Simulation summary

formula & space group & case & method & result \\
\hline
Ag2TeS3 & Cc & electrons & r2SCAN + spin-orbit coupling & maximum power factor divided by relaxation time at 300 K 11 ×10¹⁰ W/(m K² s); maximum power factor divided by relaxation time at 600 K 23 ×10¹⁰ W/(m K² s); maximum power factor divided by relaxation time at 900 K 28 ×10¹⁰ W/(m K² s) \\
tetragonal Hf₂TiO₆ & P4₂/mnm & at 600 kelvin & DFT (r2SCAN) & median heat-carrier MFP 5.6 nm; median heat-carrier speed 3.2 km s⁻¹; median lifetime of the phonons responsible for heat conduction 2.1 ps \\